Simulation summary

ZnNi5Se (No. 123) / TM (remark: doubtful: the average over energy may be far from the value at the Fermi level itself, and can even change the other way) / DOS within ~0.2 eV of EF: 0.459 states/eV per atom
Ge2As2Te5 (No. 164), under uniaxial strain of -0.75% in the [11-20] direction / DFT-HSE06 / calculated minimum vertical band gap: 0.617 eV
B2AsSb (No. 160) / DFT-PBEsol (remark: without LO-TO splitting) / ω_max(Γ): 679 1/cm
Ca3MgO4 (Cmmm), +1.6% uniaxial strain along [001] / BEEF-vdW / ΔE vs. the undeformed cell: 1.672 meV/atom / σ (uniaxial, tension positive): 2.695 GPa
CuAcF6 (No. 12), at a pressure of 7.5 GPa / DFT-HSE06 / maximum phonon frequency at Γ (simulation cell): 627.5 1/cm / maximum local spin moment: 1.314 Bohr magnetons
GaZnPt6 (No. 65) / DFT-PBEsol (remark: doubtful: the cell and its end members may not have kept one structure) / energy of mixing ΔE_mix (reference states: Pt3Zn and Pt3Ga, both in space group I4/mmm): -1.832 meV/atom
Cu3V (No. 221) / optB88-vdW / ΔEf: 0.24 eV atom⁻¹
BaSrCd2F8 (Cm) / AK13 (remark: doubtful) / reciprocal of the direction-averaged inverse hole effective mass: 3.112 m_0
PtNiCuAl3 (P4mm) / MACE-MPA-0 (machine-learned potential) / Voigt–Reuss–Hill shear modulus: 43.67 GPa / modulus of elasticity (Hill average): 120.4 GPa / single-crystal elastic constant C11: 190.7 GPa / single-crystal elastic constant C12: 149.1 GPa / single-crystal elastic constant C13: 157.9 GPa / single-crystal elastic constant C33: 179.4 GPa
MgBeCu2F8 (P-1) / DFT-HSE06 / magnetic moment: 0.17 μB per atom
BaGeAs2O8 (C2/m), -2% biaxial strain in the (001) plane / rMS-RPBEl / ΔE vs. the undeformed cell: 7.352 meV/atom / mean in-plane stress σ∥ (positive = tensile): -3.559 GPa
AlGa4ScP6 (No. 156) / DFT-r2SCAN / calculated bandgap: 1.30 eV
magnesium indium oxide (No. 63) / DFT-r2SCAN / atomic volume: 11.7 Å^3/atom
SbSeCl (No. 12), ε_biax = +1% in the (100) plane / HSE06+D3 / lowest Γ-point phonon frequency excluding acoustic modes (imaginary reported as negative): -53.21 1/cm
Ca2BeSbBi (Cmc21) / DFT-PBEsol / elastic Debye temperature θD: 245.6 K
Zn6S3TeSe2 (No. 5) / DFT-HSE06 / calculated bandgap: 2.45 eV
ScCu3S4 (No. 65) / DFT-HSE06 / atomic volume: 15.9 Å^3/atom
GaGeAs (R-3m) / DFT-PBEsol / atomic volume: 22.9 Å^3/atom
Cu2HfY3 (No. 123) / PET-OMat-S (machine-learned potential) / ΔEf: -0.10 eV atom⁻¹
LaGa3Al4 (P4/mmm) / N12 / DOS within ~0.2 eV of EF: 0.446 states/eV per atom
CuKCs2F6 double perovskite, -2.4% equibiaxial strain in (111), other strain components zero / MACE-MPA-0 (machine-learned potential) / lowest Γ-point phonon frequency excluding acoustic modes (imaginary reported as negative): 61.28 1/cm
Cd2HgZnTe4 (Pm) / AM05 (remark: doubtful: it includes the strain energy of another functional's geometry) / energy of mixing ΔE_mix (reference states: Cd3ZnTe4 and Hg3ZnTe4, both in space group Pm): 2.127 meV/atom
ordered Cs0.5K0.5AgTe (No. 164) / SevenNet-0+D3(BJ) (machine-learned potential) / K0: 23 GPa
Hf2Pt2ZnHg (C2/m), +1.6% biaxial strain in the (001) plane, other dimensions held / optB86b-vdW / DOS within ~0.2 eV of EF: 0.416 states/eV per atom